Within ωB97M-V//r²SCAN+rVV10, the reaction OH* + tBuOH → OtBu* + H2O (surface group's replacement) on hydroxylated cubic bixbyite In₂O₃(111) with 3.4 bridging OH groups per nm² (1.78 nm² cell) (remark: not checked against measurements; the product isn't quite the equation's) is found to have an energy change on going from the separated reactants to the separated products of -0.37 eV, a reaction energy from separated reactants to adsorbed products, before desorption of -0.96 eV and a desorption energy E_des (gaseous product) of 0.59 eV.
Within PBEsol ΔSCF on r²SCAN+rVV10 geometries, a C atom (bonded to 2 H and 2 C; one of 2 alike) of intact adsorbed (benzene)(1,3-cyclohexadiene)ruthenium on bare Co(0001) (coverage 1.19 per nm²) (remark: not checked against measurements; partly dissociated, with a bond stretched by over 18%; the hole is probably overscreened in this small cell; a charge-transfer final state, so the main line may lie higher) is found to have a core-level C 1s binding-energy shift (relative to C bonded to 2 H and 2 C in gaseous Ru(C6H6)(chd), after adding the adsorbate-free surface's work function) of 0.10 eV.
Within r2SCAN meta-GGA, an In atom (bonded to 6 O at 2.07 to 2.37 Å) in amorphous In-Ga-O with In:Ga = 2:1 (defect-free, quenched sample 8) (remark: such values missed their lab check, which had only other elements; a learned potential made the glass) is found to have a quadrupole coupling constant C_Q of ¹¹⁵In of -199 MHz and a quadrupole asymmetry parameter η of 0.29.
Within ωB97M-V//ωB97X-D3(BJ), gaseous V(O)Et2 (name: diethyloxovanadium) (remark: not checked against measurements) is found to have an adiabatic electron affinity (rearranged anion) of 1.25 eV.
A defect pair of Sc replacing Hf and an O monovacancy in HfZrO₄ [Pc] (polar orthorhombic phase, Hf and Zr in alternate (001) planes, charge 0, spin 1/2, on the O site with 2 Hf and 1 Zr at a mean 2.11 Å, about C1 symmetry, nucleus: O with 2 Hf at 2.02 to 2.20 Å and 1 Zr at 2.15 Å, 4.06 Å from the atom with the most spin) was studied in HSE06 hybrid DFT, where its p-orbital spin population in the atom's PAW sphere equals 0.008 electrons.
the product complex for the gas-phase ligand-exchange reaction SnHCl + AlH₃ → SnH₂ + AlH₂Cl (singlet) was studied in ωB97M-V//ωB97X-D3(BJ) (remark: not checked against measurements), where its enthalpy relative to the separated reactants at 298 K equals -168.5 kJ mol⁻¹.
the aqueous conversion of [Hf(C2H3O2)2(OH)4]²⁻ (pentagonal bipyramidal, singlet, ligand bound by 3 carboxyl O) to [Hf(C2H3O2)2(OH)4]²⁻ (octahedral, singlet, ligand bound by 2 carboxyl O) (ligand, in any protonation state: acetate) was studied in ωB97M-V/SMD//B3LYP-D4 with 12 explicit outer waters and a learned potential's vibrations (remark: not checked against measurements; unsure by about 10 kJ/mol), where its Gibbs energy change under standard-state conditions at 25 °C equals 2.0 kJ mol⁻¹.
Within r2SCAN meta-GGA, an O atom (bonded to 2 Ga at 1.77 to 1.78 Å) in amorphous In-Ga-O with In:Ga = 1:2 (defect-free, quenched sample 6) (remark: such values missed their lab check; a learned potential made the glass) is found to have an electric quadrupole coupling constant C_Q of the O-17 nucleus of -6.66 MHz and a quadrupole asymmetry parameter η of 0.35.
Within LAK with a full core hole on r²SCAN geometries, an O atom (neighbours Zn at 1.92 Å (which has 4 O), Ga at 1.95 Å (4 O), In at 2.19 Å (5 O), In at 2.46 Å (6 O); 2.85 Å from the defect) at an O vacancy (charge 0; the missing O was bonded to 1 In and 2 Ga; nearest metals Ga at 1.6 Å, In at 1.7 Å, Ga at 2.2 Å, Zn at 2.9 Å and In at 3.1 Å) in In-Ga-Zn oxide (amorphous, 2:3:1 metal atomic ratio) (1 eV broadening, energy scale calibrated to ZnO's measured peak) (remark: not checked against measurements; a learned potential made the glass) is found to have an O K-edge absorption cross section at the 1st of 3 peaks of 1.23 Mb, an O K-edge absorption cross section at the 2nd of 3 peaks of 0.85 Mb and an O K-edge XAS peak height (absolute cross section, 3rd of 3 peaks) of 0.55 Mb.
Within PBE0-D3(BJ)//ωB97X-D3(BJ), the gas-phase reaction Ti(OH)F₃ + H₂O → Ti(OH)₂F₂ + HF (remark: the same calculation in ωB97M-V missed its lab check on activation energies; the saddle lies below the separated products) is found to have an enthalpic barrier at 298 K from infinitely separated reactants along the singlet reaction path of 29.7 kJ mol⁻¹.
Within r²SCAN+rVV10, a shorted capacitor of wurtzite Al0.67Sc0.33N (0001) between Ti-ended TiN(111) electrodes (8 cation planes thick, ordered alloy with zigzag chains of the rarer cation, rock-salt TiN strained to fit the film, abrupt single-domain model, with Ru in place of the metal of the electrode's first plane at its top interface, polarized away from the top interface, planes counted from the interface that the polarization points away from) (remark: not checked against measurements; the electrode is strained by up to 5.6%; an electrode reconstructed) is found to have a DOS at the Fermi level in cation layer 1 of 0.022 per eV per cation, a DOS at the Fermi level in cation layer 2 of 0.0014 per eV per cation, a DOS at the Fermi level in cation layer 3 of 0.00029 per eV per cation, a DOS at the Fermi level in cation layer 4 of 7.4e-05 per eV per cation, a DOS at the Fermi level in cation layer 5 of 0.00027 per eV per cation and a DOS at the Fermi level in cation layer 6 of 0.0013 per eV per cation.
Within HSE06 on r²SCAN geometries, an O atom (bonded to 1 In, 1 Ga and 1 Zn; 2.89 Å from the defect) at an O vacancy holding one H (charge -1; as H on metal; the missing O was bonded to 1 In, 2 Ga and 1 Zn; nearest metals Ga at 1.8 Å, Ga at 2.2 Å, In at 2.5 Å, Ga at 3.0 Å and Zn at 3.2 Å) in In-Ga-Zn oxide (amorphous, 3:2:1 metal atomic ratio) (remark: such values missed their lab check; a learned potential made the glass; it may ionize in a larger cell; metals trap two of the electrons, and in HSE06 such forms are almost never as stable as charge +1; includes a lasting rearrangement of the glass) is found to have an electric quadrupole coupling constant C_Q of the O-17 nucleus of 5.15 MHz.
Within r²SCAN on r²SCAN+rVV10 geometries, a Cl atom (bonded to 3 Cu of the surface) of the adsorbed product of the step TaCl5 → TaCl4* + Cl* on bare Cu(111) slab (coverage 1.14 per nm²) (remark: the product may have lower forms) is found to have a ground-state q_Bader(Cl) of -0.53 e, a final-state Bader charge of Cl, including the core-hole charge of -0.02 e and a gain in QTAIM electron population of the adsorbate due to the core hole (exaggerates the charge transfer) of 0.61.
Within DLPNO-CCSD(T)/CBS//B3LYP-D4 plus ωB97M-V/SMD solvation, the aqueous cleavage of the Si-H bond of SiH2(NH2)-H (a cluster model of hydrogen-rich nitride or polysilazane) by OH⁻ (3 further explicit waters, etchant at 1 mol/L, associative path) (remark: this method missed its lab check) is found to have a Gibbs energy change ΔG for forming the prereaction complex from the separated reactants at 25 °C of 31.4 kJ mol⁻¹, an activation free energy from the separated reactants to the first transition state (Si–O bond formation) at 25 °C of 48.5 kJ mol⁻¹, a ΔG of the first intermediate (adduct) vs. separated reactants at 25 °C of 22.6 kJ mol⁻¹, a free energy of the hydrogen-transfer transition state TS2 with respect to the isolated reactants at 25 °C of 42.2 kJ mol⁻¹, a ΔG of the second intermediate vs. separated reactants (adduct, 25 °C) of 12.7 kJ mol⁻¹ and a ΔG(isolated reactants → TS3) at 25 °C with the Si-O bond forming in TS3 of 47.8 kJ mol⁻¹.
Within r2SCAN meta-GGA, an O atom (bonded to 1 In and 3 Zn; 3.87 Å from the defect) at interstitial H (charge -1; as a hydroxyl; nearest metals Zn at 2.2 Å, In at 2.4 Å, In at 2.6 Å, Zn at 2.7 Å and Zn at 2.8 Å) in amorphous In-Ga-Zn oxide (In:Ga:Zn = 2:1:3) (remark: such values missed their lab check; a learned potential made the glass; it may ionize in a larger cell; metals trap two of the electrons, and in HSE06 such forms are almost never as stable as charge +1; the sign means little, as η is near 1) is found to have an electric quadrupole coupling constant C_Q of the O-17 nucleus of 1.67 MHz and a quadrupole asymmetry parameter η of 0.94.
CH₃CH₂O on Ru(0001) in the presence of preadsorbed acac (2.5 ligands/nm²) (1.59 nm² cell, acac: acetylacetonate) was studied in RPBE//rev-vdW-DF2 (remark: the same calculation in rev-vdW-DF2 missed its lab check on clean surfaces; an adsorbed state may be short-lived; the clean surface's cell may differ in width), where its change in adsorbate binding energy from the clean surface (positive = weakened, negative = strengthened) equals 0.46 eV.